Calculated properties

When Zr₄Pd₁₂H (space group P3m1) (no spin) is calculated with r2SCAN meta-GGA, the density is 10.53 g/cm³, the cohesive energy is 5.14 eV/atom and the states at Fermi level is 0.206 per eV per atom.
We ran r2SCAN meta-GGA on RaBa3O4 (space group I-43m) and found that its density is 6.67 g/cm³, its energy above competing phases is 3 meV/atom and its cohesive energy is 5.07 eV/atom.